Calculated properties

1. MgIr2Zn6, (11-20) film, about 7 Å thick ({10-10} on the underlying hexagonal axes), with In for the outermost Zn: HISS+SOC work function 4.29 eV
2. Ta3Mo (P4/nmm), (100) surface, 9.7 Å film: HSE12s work function 3.79 eV